According to LAK on r²SCAN geometries, an O atom (bonded to 1 In, 1 Ga and 2 Zn; 3.32 Å from the defect) at an O vacancy (charge 0; the missing O was bonded to 1 In and 3 Zn; nearest metals Zn at 1.7 Å, Zn at 1.9 Å, In at 2.0 Å, Zn at 2.5 Å and Ga at 3.5 Å) in am-InGaZnO₄ (remark: such values missed their lab check; a learned potential made the glass; it may ionize in a larger cell) has a ¹⁷O quadrupole coupling constant (C_Q) of -2.18 MHz.